Relaxed structures from a DFT study of these cases:
- cleavage on the (0001) plane of MoSi2 (P6222); C40 structure
- the (0001) surface of MoSi2 (P6222); C40 structure, cut between atomic planes 2.19 Å apart, with Mo and Si outermost on both sides

They can include metastable forms, forms that only their symmetry keeps from distorting, and reference structures, such as a clean host or a free molecule. Many lattices were held, and may come from another functional. Learned potentials proposed many of the starting structures, and made any amorphous part.

The crystal (MoSi2), relaxed in r2SCAN with the lattice free:
{"group": "P6_222", "cell": {"a": 4.584, "c": 6.577}, "sites": [["Mo", "3d", 0, 0.5, "1/6"], ["Si", "6j", 0.1638, 0.3276, 0.5]]}

A slab (9 Mo and 18 Si atoms), relaxed in r2SCAN with the first 9 atoms held:
27
Lattice="4.5841 0 0 2.2921 3.97 0 0 0 30" pbc="T T F"
Si 3.458 0.65 12.827
Mo 1.146 1.985 12.827
Si 3.419 3.319 12.827
Si 1.127 0.65 15.019
Mo 3.438 1.985 15.019
Si 5.75 3.319 15.019
Mo 2.292 0 17.211
Si 4.584 1.3 17.211
Si 2.292 2.669 17.211
Si 3.426 0.716 6.217
Si 3.448 3.26 6.219
Mo 5.729 1.988 6.415
Si 1.12 0.619 8.432
Si 5.756 3.356 8.431
Mo 3.438 1.987 8.484
Mo 2.292 0.001 10.65
Si 4.592 1.298 10.631
Si 2.283 2.673 10.631
Si 3.457 0.64 19.406
Mo 1.147 1.984 19.388
Si 3.421 3.327 19.406
Si 1.096 0.661 21.606
Mo 3.44 1.983 21.554
Si 5.785 3.306 21.607
Mo 4.586 3.967 23.623
Si 4.547 1.355 23.819
Si 2.333 2.609 23.821

The crystal (MoSi2), relaxed in PBEsol with the lattice free:
{"group": "P6_222", "cell": {"a": 4.576, "c": 6.57}, "sites": [["Mo", "3d", 0, 0.5, "1/6"], ["Si", "6j", 0.1642, 0.3284, 0.5]]}

The crystal (MoSi2), relaxed in RPBE with the lattice free:
{"group": "P6_222", "cell": {"a": 4.63, "c": 6.634}, "sites": [["Mo", "3d", 0, 0.5, "1/6"], ["Si", "6j", 0.1639, 0.3279, 0.5]]}
